Simulation summary

Task: estimate the HSE06 result for NiAs-type CoSb [P63/mmc].
Answer: density of states within about 0.4 eV of the Fermi level 0.457 states/eV per atom

Q: What does HSE06 give for La2Au4GaSi3 [P-4m2]?
A: The density of states within about 0.4 eV of the Fermi level is 0.303 states/eV per atom.

Task: estimate the MVS result for MnFeCoPd$_{8}$ [Cm].
Answer: density of states within about 0.4 eV of the Fermi level 0.693 states/eV per atom, spin polarisation near the Fermi level -49.94 % and largest spin moment on one atom 4.118 μB

Q: What does PBEsol+D3(BJ) give for orthorhombic CuGeO3 [Pmma]?
A: The density of states within about 0.4 eV of the Fermi level is 0.208 states/eV per atom, the spin polarisation near the Fermi level is -41.73 % and the largest spin moment on one atom is 0.600 μB.

Task: estimate the HSE06+D3(BJ) result for a N dopant on a S site (site 6 of 6) in NbSnS$_{3}$Se [P3m1] (1 in 18).
Answer: density of states within about 0.4 eV of the Fermi level 0.267 states/eV per atom

Q: What does PBEsol give for a neutral Ge-site vacancy in Pd$_{6}$Ge$_{2}$S [P31m] (27-atom cell)?
A: The density of states within about 0.4 eV of the Fermi level is 0.339 states/eV per atom.

Task: estimate the LDA result for neutral antisite Y on the Ga sublattice in Y$_{4}$Ga$_{2}$O [I4/mmm] (35-atom cell).
Answer: density of states within about 0.4 eV of the Fermi level 0.687 states/eV per atom

Task: estimate the PBEsol result for a neutral Au-site vacancy (next to 6 Ag, 3 Au and 3 Sn) in Au$_{3}$Ag$_{4}$Sn$_{2}$ [C2/m] (36-atom cell).
Answer: density of states within about 0.4 eV of the Fermi level 0.312 states/eV per atom

Q: What does HSE06 give for a neutral Xe interstitial in BaCo2Ga9 [P6/mmm] (24-atom cell)?
A: The density of states within about 0.4 eV of the Fermi level is 0.202 states/eV per atom.

Q: What does HSE06 give for Sc$_{4}$Ag$_{2}$CuAl [R$\bar{3}$m]?
A: The density of states within about 0.4 eV of the Fermi level is 0.563 states/eV per atom.

Q: What does r2SCAN give for Pt substituting for Cu in Sr2CuO3 [Immm] (1 in 5)?
A: The density of states within about 0.4 eV of the Fermi level is 0.107 states/eV per atom.

Q: What does r²SCAN+rVV10 give for a neutral Fe-on-Co antisite (site 2 of 2) in Fe5Co3 [P4/mmm] (32-atom cell)?
A: The density of states within about 0.4 eV of the Fermi level is 0.352 states/eV per atom, the spin polarisation near the Fermi level is -24.30 %, the net spin moment of the cell is 77.42 μB and the largest spin moment on one atom is 2.964 μB.

Task: estimate the PBEsol result for a N dopant on an O site (site 2 of 5) in TaTi$_{5}$O$_{12}$ [C2/m] (1 in 24).
Answer: density of states within about 0.4 eV of the Fermi level 0.386 states/eV per atom

Q: What does TM give for Ba$_{2}$In$_{5}$Al$_{2}$Ga [P$\bar{4}$m2]?
A: The density of states within about 0.4 eV of the Fermi level is 0.305 states/eV per atom.

Task: estimate the PBEsol result for Sn substituting for Au in L10 AuCu [P4/mmm] (1 in 16).
Answer: density of states within about 0.4 eV of the Fermi level 0.292 states/eV per atom

Task: estimate the HSE06 result for a Zn dopant on a Cu site (6-fold site) in LaCu$_{7}$O$_{12}$ [Im$\bar{3}$] (1 in 14) (remark: doubtful: the cells may be in different spin or electronic states, so their differences needn't come from the stated change).
Answer: density of states within about 0.4 eV of the Fermi level 0.199 states/eV per atom